DFT results

Within PBE0, the complex formed by a hafnium atom occupying a silicon lattice site and a lithium interstitial defect in alpha-quartz silicon dioxide is found to have a pair binding energy (positive means attraction) for Hf_Si (q = 0) + Li_i (q = +1) -> (Hf_Si-Li_i) (q = +1) of 0.10 eV.